First-principles data

| Compound | Case | Method | Length of the Si–O bond to the leaving group [Å] | Unsigned wavenumber of the imaginary mode [cm-1] |
|---|---|---|---|---|
| second transition state in the aqueous cleavage of the Si-O bond of Si(OH)F2-OH by HO2⁻ (keeping its O-O bond) | 3 further explicit waters, etchant at 1 mol/L, associative path; at this point: Si-O breaks and H transfer | B3LYP-D4/C-PCM | 2.486 | 112 |